Simulation summary

crystal & symmetry & functional & remark & structural energy difference relative to the I4/mmm form [meV/atom] \\
\hline
TaPt2 & Immm & MS2 & doubtful: it includes the strain energy of another functional's geometry & -23.18 \\
L12 PdCu3 & Pm-3m & HSE06 & doubtful: it includes the strain energy of another functional's geometry & -9.01 \\
D019 Al$_{3}$Ti & - & HSE06 & doubtful: it includes the strain energy of another functional's geometry & 87.80 \\
Mg$_{2}$BaP$_{2}$ & P$\bar{3}$m1, no. 164 & LDA & - & -28.71 \\
In & Cmcm, no. 63 & rSCAN & doubtful: it includes the strain energy of another functional's geometry & 7.60 \\
Cu$_{3}$Ni & Pmmm, no. 47 & PET-OMat-S (machine-learned potential) & - & 0.39 \\
InCuNi$_{2}$ & Fm$\bar{3}$m, no. 225 & RPA@r2SCAN & - & 16.51 \\